Simulation summary

Formula; Space group; Case; Method; Remark; Result
bare Ru(0001); -; "surface Ru atom (bonded to 9 Ru, and to S of the adsorbate; level with the adsorbate-free surface's top heavy atom) beside reacted PhSH (split into C6H5S (on Ru) and H (on Ru)), coverage 0.99 per nm²"; r²SCAN on r²SCAN+rVV10 geometries; other products may be lower; "Bader charge on Ru in the ground state 0.04 e; atoms-in-molecules (AIM) charge on Ru with the core vacancy present and its charge counted -0.25 e"
clean RuAl(110); -; "surface Ru atom (bonded to H, 6 Al and 4 Ru, and to C of the adsorbate; 0.1 Å above the adsorbate-free surface's top heavy atom) beside reacted SiHMe3 (split into C2H6Si (on Ru), H (on Ru) and CH3 (on Ru)), coverage 1.00 per nm²"; r²SCAN on r²SCAN+rVV10 geometries; other products may be lower; "Bader charge on Ru in the ground state -1.62 e; atoms-in-molecules (AIM) charge on Ru with the core vacancy present and its charge counted -1.49 e"
hexagonal ZrB2; P6/mmm, hexagonal; Ru_B; r²SCAN; -; "Bader charge on Ru -1.27 e; atomic magnetic moment of ruthenium 0.0 μB; trace of the relaxation volume tensor 16.1 Å³; closest Ru-B contact 2.02 Å; closest Ru-Zr contact 2.63 Å"